Computed values

r2SCAN+rVV10 run on As-doped γ-InSe (space group R3m), 3.12% As on the Se sublattice, 5.3×10²⁰ cm⁻³, bulk layered crystal, periodic array of neutral dopants, site beside 3 In (in its layer's lower half, along z), at the undoped r2SCAN+rVV10 lattice, a competing form, moved to the site beside 3 In (in its layer's upper half, along z), site symmetry 3m (remark: not checked against measurements) finished: energy with respect to the energetically favoured geometry of site symmetry 3m = 0.01 eV, mean radius R_1 of the first coordination shell of As = 2.596 Å, deviation of the arsenic position from the ideal site = 0.17 Å